First-principles data

Within DFT (PBEsol), the (110) surface plane of MoGeSi [I4mm] (t<sub>film</sub> = 4.6 Å) is found to have a mean nearest-neighbour (NN) spacing of 2.512 Å, a slab thickness between the outermost nuclei of 2.560 Å and a shortest interatomic distance of 2.462 Å. MgBe<sub>4</sub>Au<sub>3</sub> [R3] was studied in DFT (PBE), where its cell length a equals 6.445 Å and its lattice parameter c equals 8.848 Å.